Computed values

| formula | functional | remark | result |
|---|---|---|---|
| rhombohedral ZnSnF6 (01-12)/monoclinic Ta2O5 (100) interface | r2SCAN+rVV10 with HSE06 band edges | - | valence band offset E_v(ZnSnF6) − E_v(Ta2O5) -1.53 eV; conduction band offset E_c(ZnSnF6) − E_c(Ta2O5) 0.11 eV |
| Pm-3m MgPd(100) on Fm-3m TaC(100) | r2SCAN+rVV10 | - | work of separation W_sep 3.32 J m-2; shortest nearest-neighbour distance across the interface 2.08 Å; work function difference (MgPd minus TaC) 0.93 eV |
| R-3c LaAlO3(11-20) on F-43m AlSb(110) | r2SCAN+rVV10 | - | work of separation W_sep 1.17 J m-2; shortest nearest-neighbour distance across the interface 1.79 Å; interface dipole -1.28 eV |
| YGa2 on AlSb(110) | r2SCAN with HSE06 band edges | this method failed its lab check | n-type Schottky barrier height 0.82 eV; p-type Schottky barrier height 0.75 eV |
| Pm-3m KNiF3(100) on Amm2 BaTiO3(100) | r2SCAN+rVV10 | - | work of separation W_sep 2.26 J m-2; shortest nearest-neighbour distance across the interface 1.97 Å; interface dipole 2.09 eV |
| orthorhombic BaTiO3 (010) on a cubic CdTe (110) substrate | r2SCAN+rVV10 | - | work of separation W_sep 0.40 J m-2; shortest nearest-neighbour distance across the interface 2.20 Å; interface dipole -0.54 eV |
| CuPd (110) deposited on β-gallia-structured Al2O3 (100) | r2SCAN+rVV10 with HSE06 band edges | - | n-type Schottky barrier height 2.98 eV |
| Ni (001) deposited on Nb2O5 (100) | r2SCAN+rVV10 with HSE06 band edges | - | n-type Schottky barrier height 0.45 eV |